Within HSE06, Hf6Zr4SnO21 in P-1 is found to have a calculated band gap of 3.0 eV.
Within r2SCAN+rVV10, La₄Pd₂ThTe₈ in P2₁, No. 4 is found to have an average volume per atom of 31 A^3/atom.
Mg₃ZnS₄ in I-42m, No. 121 was studied in DD-r2SCANH with spin-orbit coupling, where its calculated band gap equals 5.2 eV.
Within r²SCAN, NiPt6Zn2 in C2/m is found to have a shear modulus of 70 GPa and a tensile modulus of 190 GPa.
Re₅B₆ in P6₃/mmc, No. 194 was studied in PBEsol, where its total magnetic moment per atom equals 0.0 Bohr magnetons per atom.
AgTa₃V₂O₁₃ in R-3c, No. 167 was studied in HSE06, where its calculated band gap equals 3.5 eV.
Mg₂InN in P6₃/mmc, No. 194 was studied in r²SCAN, where its heat of formation equals -0.5 eV atom⁻¹.
Within r²SCAN, NbO₂Br (niobium dioxide bromide) in P4/n, No. 85 is found to have an average volume per atom of 21 A^3/atom.
AuCd₄ in I4/m, No. 87 was studied in r2SCAN+rVV10, where its density ρ equals 10.95 g/cm3, its cohesive energy equals 1.90 eV atom⁻¹ and its Fermi-level density of states equals 0.387 per eV per atom.
The point defect Ga_Ge in ZnGe₂S₃ in Imm2, No. 44 was studied in the study of a defect (r2SCAN+rVV10, against HSE06's band edges), where its impurity formation energy for a Fermi level at the center of the band gap equals 1.28 eV.
Within HSE06, YCuMgS₃ in Pnma, No. 62 is found to have a calculated band gap of 2.2 eV.
The (111) face of Ni₃Ga₂GeSi₃ in Cmce, No. 64 (no spin) was studied in r²SCAN (remark: perhaps lowered by a distortion), where its γ_surf equals 1.1 J m-2.
Within r²SCAN, the (10-11) face of Sr₂Ir₅Ga₂ in R-3m, No. 166 is found to have an adsorption energy of the undissociated N₂ molecule with the r²SCAN meta-GGA of -2.19 eV.
The (100) face of YZrNi₂ in P2₁/m, No. 11 (no spin) was studied in r²SCAN, where its γ_surf equals 1.3 J m-2.
The (101) face of Sc₂CoRhGe₂ in P2₁/m, No. 11 was studied in r²SCAN, where its E_vac − EF equals 3.5 eV.
NaScSnO₄ in Pmc2₁, No. 26 was studied in r²SCAN, where its bulk modulus K equals 128 GPa.